Calculated properties

We ran RPBE//PBE0-D3(BJ) on the gas-phase reaction Al(CH3)2Cp → Al(cyclo[CCHCHCHCH])(CH3) + CH4 (remark: not checked against measurements) and found that its enthalpy change for the reaction at 298 K is 169.6 kJ mol⁻¹.
We ran CCSD(T)//PBE0-D3(BJ) on the gas-phase reaction SiMe4 + H2S → SiMe3(SH) + CH4 (remark: not checked against measurements) and found that its ΔH(298 K) of reaction is -65.4 kJ mol⁻¹.